Computed values

1. (22-1)-oriented monoclinic Ba2GeSb2 surface in P21/c, #14: r2SCAN+rVV10 IP 3.8 eV
2. (001)-oriented orthorhombic strontium lanthanum oxide SrLa2O4 surface in Pnma, #62: r²SCAN IP 5.3 eV
3. (001)-oriented tetragonal lead zirconium oxide PbZrO4 surface in I41/a, #88: r2SCAN+rVV10 IP 7.5 eV
4. (20-1)-oriented monoclinic zinc aluminum sulfide Zn3Al2S6 surface in C2, #5: r²SCAN IP 6.0 eV
5. K2WO4 in C2/m, (20-1) surface: r2SCAN+rVV10 IP 5.2 eV
6. Cs2HgF4 in I4/mmm, (001) surface: r2SCAN+rVV10 IP 5.2 eV
7. (11-20)-oriented rhombohedral magnesium zinc selenide Mg4ZnSe5 surface in R3m, #160: r²SCAN IP 6.2 eV
8. Na2SiO3 in Cmc21, (100) surface: r²SCAN IP 4.8 eV
9. (0001)-oriented trigonal NaScP2S6 surface in P-31c, #163: r²SCAN IP 7.0 eV
10. (011)-oriented monoclinic LaPO4 surface in P21/c, #14: r²SCAN IP 7.2 eV
11. triclinic KSr2Si3O8(OH) in P-1, #2, (100) facet: r²SCAN IP 6.6 eV
12. (100)-oriented orthorhombic Zr2O(PO4)2 surface in Cmce, #64: r²SCAN IP 7.8 eV
13. (001)-oriented tetragonal calcium aluminum oxide Ca3Al2O6 surface in I4/mmm, #139: r²SCAN IP 4.4 eV
14. (001)-oriented tetragonal AgCu2SbSe4 surface in I-42m, #121: r²SCAN IP 5.1 eV
15. InGeTe in R-3m, (0001) surface: r2SCAN+rVV10 IP 5.3 eV
16. (011)-oriented orthorhombic Y2TeS2 surface in Immm, #71: r2SCAN+rVV10 IP 5.9 eV